Computed values

crystal; case; theory; remark; Pd–H bond length [Å]; minimum bond distance r_min(Pd–Pd) [Å]; max. Pd-Pd bond distance [Å]; surface–adsorbate Pd–As bond length [Å]
pristine Pd(111); "surface Pd atom (bonded to H and 9 Pd, and to As of the adsorbate; 0.1 Å above the adsorbate-free surface's top heavy atom) beside reacted AsH3 (split into As (on Pd) and 3 × H (on Pd)), coverage 0.95 × 10¹⁴ cm⁻²"; r2SCAN+rVV10; other products may be lower; 1.84; 2.76; 2.83; 2.35